First-principles data

r2SCAN gives an O atom (bonded to 1 In, 1 Ga and 1 Zn; 2.75 Å from the defect) at an O vacancy holding one H (charge +1; as H on metal; the missing O was bonded to 3 In and 1 Zn; nearest metals Zn at 1.9 Å, In at 2.0 Å, In at 2.4 Å, In at 2.4 Å and Ga at 3.5 Å) in amorphous form of InGaZnO4 (remark: not checked against measurements; a learned potential made the glass; without the cell's charged background, about 0.2 eV higher per unit of positive charge; with the core hole its sign may differ) an O 1s BE shift (initial state only) vs. mean O BE of the defect-free film of 0.23 eV and an O 1s BE shift (initial state only, same atom, defective minus pristine) of 0.30 eV.
RPBE//rev-vdW-DF2 gives AlH2F(a) → AlHF(a) + H(a) on the Al-terminated (110) face of Al3Ta (remark: this method puts whole depositions too far uphill) a reaction energy relative to isolated adsorbed species, without coadsorbate interactions of 0.66 eV.
PBE0-D3(BJ) gives gaseous Hf(NMe2)3(O2CH) a shortest Hf–N bond distance between the central atom and a ligand of 2.010 Å, a maximum Hf-N distance between the central atom and its ligands of 2.028 Å, a shortest Hf–O bond distance between the central atom and a ligand of 2.247 Å, a maximum Hf-O distance between the central atom and its ligands of 2.310 Å, an intrinsic atomic orbital partial charge on the central hafnium of 1.43 e and a Bader charge of the central Hf atom of 2.50 e.
r2SCAN gives the (110) 180° domain wall in orthorhombic Pca21 Hf0.5Zr0.5O2 (with the tetragonal pattern kept and the polar layers shifted by half a cell, cations ordered in planes that alternate along b) (remark: not checked against measurements) a DW energy of 360.9 mJ/m², an energy barrier for collective wall migration by one step (O remains in its cation tetrahedron) of 21.4 mJ/m² and a ΔP across the domain wall with O confined to its cation tetrahedron of 104.1 μC cm⁻².
ωB97M-V//r2SCAN+rVV10 gives the reaction O-H* + Mo(PhEt)2 → O-Mo(PhEt)(PhEt·H)* (Mo(PhEt)2 = bis(ethylbenzene)molybdenum) on methyl-functionalized amorphous SiO2 (model of SiOCH) with 2.8 Si-CH3/nm² and 1.4 OH/nm² (surface cell area 1.45 nm²) (remark: not checked against measurements; one patch of a glass that a learned potential made; the slab may have a lower form) a reaction energy from the separated reactants to the adsorbed products of -0.58 eV.
ωB97M-V//r2SCAN+rVV10 predicts that SiH3(NiPr2) adsorbed on hydroxylated bixbyite Y2O3(111), with 3.1 bridging OH per nm² (coverage 0.52 per nm², intact) (remark: not checked against measurements) has a ΔE_ads (negative means binding) of -1.45 eV.
r2SCAN+rVV10 predicts that Al0.67Sc0.33N (wurtzite), B content 16.7% of cation sites ((0001)-oriented film at 0% biaxial strain, single Al24Sc16B8N48 special quasirandom structure) has a volume per cation of 21.72 Å³, a ratio of the c to the a lattice parameter of 1.505, a mean internal coordinate u of 0.4084 and an in-plane film stress, averaged over the two in-plane directions (tensile > 0) of 0.0 GPa.
B2GP-PLYP-D3(BJ)//ωB97X-D3(BJ) gives the gas-phase dissociative electron attachment e⁻ + SiF3(OSiMe3) → SiF2(OSiMe3) + F⁻ (remark: not checked against measurements) a reaction threshold energy from thermochemistry at 0 K of 3.64 eV.